Calculated properties

At the harmonic transition-state theory on r²SCAN+rVV10//rev-vdW-DF2 level, the formation of Hhfac* and HCOO* from hfac* and HCOOH* on Rh(100) (Hhfac: hexafluoroacetylacetone (enol), hfac: hexafluoroacetylacetonate) (remark: the same calculation in rev-vdW-DF2 missed its lab check on barriers) shows a log10 of the backward rate constant in s⁻¹ (300 °C, per site at unit coverages) of 7.7. At the harmonic transition-state theory on rev-vdW-DF2 level, the dissociation of SiH₂I₂* into SiH₂I* and I* on the Si-terminated NbSi₂(10-12) surface precovered with 13.7 Si atoms/nm² (1.53 nm² of surface per periodic cell) (remark: this method missed its lab check on clean surfaces' barriers; the surface itself rearranges; the layer has a lower arrangement that the search missed) shows a log10 of the backward rate constant in s⁻¹ (300 °C, per site at unit coverages) of 1.2.